Computed values

solid Ga(acac)(Me)2, molecular crystal, space group P-1, 2 formula units per primitive cell, hypothetical packing copied from the In analogue / r2SCAN-D4//rev-vdW-DF2 (remark: the same calculation in rev-vdW-DF2 missed its lab check on differences between like compounds) / magnitude of the static lattice energy (vibrations neglected) 78.7 kJ/mol / molar enthalpy of sublimation at T = 298 K 73.0 kJ/mol / D4 London dispersion contribution to the sublimation energy (no vibrations) 47.4 kJ/mol
solid C5H10Si (SMILES C#C[Si](C)(C)C), molecular crystal, space group P21, 6 formula units per primitive cell / r2SCAN+rVV10//rev-vdW-DF2 (remark: the same calculation in rev-vdW-DF2 missed its lab check on differences between like compounds) / magnitude of the static lattice energy (vibrations neglected) 51.1 kJ/mol / molar enthalpy of sublimation at T = 298 K 47.0 kJ/mol